With RPBE, we obtain for Co diffusion along the coincidence interface of Ru(0001) with β-Si3N4(0001) (matched at 25:3 surface cells, rotated by 30°, Si3N4 strained by 2.6% and 2.6%) (remark: the same calculation in r2SCAN missed its lab check; an idealized interface) a segregation energy from its most stable site in bulk Ru (negative if bound) of -0.65 eV.
Calculations on Si diffusion along the Σ7 (21-30)[0001] symmetric tilt grain boundary in hcp Ru with RPBE (remark: the same calculation in r2SCAN missed its lab check) yield a segregation energy from its most stable site in bulk Ru (negative if bound) of -1.31 eV.
Calculations on diffusion of P along the Ru(0001)–TiN(111) coincidence boundary, TiN being Ti-terminated (16:13 coincidence cell, rotation angle 13.9°, TiN strained by 0.3% and 0.3%) with RPBE (remark: the same calculation in r2SCAN missed its lab check; an idealized interface) yield a segregation energy from its most stable site in bulk Ru (negative if bound) of -1.30 eV.